We ran PW91 on rhombohedral MgCoO2 in R-3m, No. 166 and found that its magnetic moment is 0.75 μB/atom.
When hexagonal ZrVS4 in P-6m2, No. 187 ((0001)-plane biaxial strain: +0.5%) is calculated with HSE03, the magnetic moment is 0.18 μB/atom.